DFT results

PBEsol gives Ca2N (R-3m) (+1.5% biaxial strain in the (0001) plane, other dimensions held) an ab-plane ρ × λ of 22.24 10⁻¹⁶ Ω m², a (ρλ)_c of 258.8 10⁻¹⁶ Ω m², a total energy per atom referenced to zero strain of 4.294 meV/atom and a mean in-plane stress σ$_∥$ (positive = tensile) of 1.918 GPa. PBEsol predicts that AuIn2 (Fm-3m) (-3% biaxial strain in the (001) plane) has an ab-plane ρ × λ of 11.60 10⁻¹⁶ Ω m², a (ρλ)_c of 10.16 10⁻¹⁶ Ω m² and a mean in-plane stress σ$_∥$ (positive = tensile) of -2.588 GPa. PBEsol gives NbC (P63/mmc) an ab-plane ρ × λ of 15.92 10⁻¹⁶ Ω m², a (ρλ)_c of 5.041 10⁻¹⁶ Ω m², a VRH Poisson's ratio of 0.301, a longitudinal sound velocity v$_l$ (polycrystalline) of 8.011 km/s, a shear sound speed (polycrystalline) of 4.273 km/s and an elastic Debye temperature θ$_D$ of 639.3 K. As measured, NbC (Fm-3m) has a Debye temperature of 742 K (from elastic constants, per gram-atom basis, average or preferred value). As measured, NbC (cubic, Fm-3m) has a Poisson's ratio of 0.22 (293 K). PBE+D3(BJ) predicts that beta-Sn (+1.6% biaxial strain parallel to (001)) has an ab-plane ρ × λ of 7.876 10⁻¹⁶ Ω m², a (ρλ)_c of 9.230 10⁻¹⁶ Ω m² and a mean in-plane stress σ$_∥$ (positive = tensile) of 1.186 GPa. r2SCAN predicts that alpha-Ti has an ab-plane ρ × λ of 13.03 10⁻¹⁶ Ω m² and a (ρλ)_c of 10.61 10⁻¹⁶ Ω m². PBE predicts that EuGe2-type CaSi$_2$ has an ab-plane ρ × λ of 30.22 10⁻¹⁶ Ω m² and a (ρλ)_c of 53.92 10⁻¹⁶ Ω m². LDA (VWN) gives fcc Cu (+3% [111] uniaxial strain, lateral dimensions fixed) an ab-plane ρ × λ of 6.637 10⁻¹⁶ Ω m² and a (ρλ)_c of 6.703 10⁻¹⁶ Ω m². r2SCAN gives AlAg (P3m1) an ab-plane ρ × λ of 11.62 10⁻¹⁶ Ω m² and a (ρλ)_c of 13.87 10⁻¹⁶ Ω m². r2SCAN predicts that tetragonal NiCoSi$_2$ (#123) has an ab-plane ρ × λ of 8.629 10⁻¹⁶ Ω m² and a (ρλ)_c of 11.18 10⁻¹⁶ Ω m². PBEsol predicts that trigonal Zr$_2$HfN$_3$ (#164) has an ab-plane ρ × λ of 6.939 10⁻¹⁶ Ω m², a (ρλ)_c of 7.763 10⁻¹⁶ Ω m², a VRH Poisson's ratio of 0.249, a longitudinal sound velocity v$_l$ (polycrystalline) of 7.180 km/s, a shear sound speed (polycrystalline) of 4.150 km/s and an elastic Debye temperature θ$_D$ of 604.8 K. PBEsol predicts that tetragonal TaVN (#129) has an ab-plane ρ × λ of 8.757 10⁻¹⁶ Ω m², a (ρλ)_c of 25.56 10⁻¹⁶ Ω m², a VRH Poisson's ratio of 0.267, a longitudinal sound velocity v$_l$ (polycrystalline) of 6.606 km/s, a shear sound speed (polycrystalline) of 3.726 km/s and an elastic Debye temperature θ$_D$ of 549.0 K. PBEsol gives rock-salt InTe ((111)-plane biaxial strain: -3%, cell clamped out of plane) an ab-plane ρ × λ of 11.44 10⁻¹⁶ Ω m², a (ρλ)_c of 10.65 10⁻¹⁶ Ω m² and a mean in-plane stress σ$_∥$ (positive = tensile) of -3.664 GPa. PW91 gives hcp Cd (remark: doubtful: the k-mesh, or the interpolation on it, may be too coarse) an ab-plane ρ × λ of 11.27 10⁻¹⁶ Ω m² and a (ρλ)_c of 9.185 10⁻¹⁶ Ω m². PBEsol gives hexagonal MoGe (#187) an ab-plane ρ × λ of 24.23 10⁻¹⁶ Ω m² and a (ρλ)_c of 13.29 10⁻¹⁶ Ω m². PBEsol predicts that CoAgAl3 (P3m1) has an ab-plane ρ × λ of 13.74 10⁻¹⁶ Ω m², a (ρλ)_c of 27.33 10⁻¹⁶ Ω m², a VRH Poisson's ratio of 0.256, a longitudinal sound velocity v$_l$ (polycrystalline) of 6.402 km/s, a shear sound speed (polycrystalline) of 3.668 km/s and an elastic Debye temperature θ$_D$ of 490.7 K. PBEsol gives γ-TiCu (under 6 GPa pressure) an ab-plane ρ × λ of 9.153 10⁻¹⁶ Ω m² and a (ρλ)_c of 13.36 10⁻¹⁶ Ω m².